{"compound": "HfCu2Si2", "space_group": "I4/mmm, tetragonal", "method": "DFT (PBEsol)", "formation energy [eV per atom]": -0.44}
{"compound": "TiCr2Mn", "space_group": "F-43m, cubic", "system": "Sn on the Cr site (next to 4 Cr and 4 Ti), 1 of 16 replaced", "method": "r2SCAN meta-GGA", "substitution energy [eV]": 0.61}